NiLuLiGe (No. 216) by PBEsol → calculated Eg 0.61 eV
Ca3N2 (P-3m1), (11-20) surface, 11.5 Å film by r2SCAN → ionisation energy 2.91 eV